rMS-RPBEl predicts that the (110) surface of Hf2Ti3CN4 in I4mm (6.5 Å film) has a calculated band gap Eg of 0.0 eV.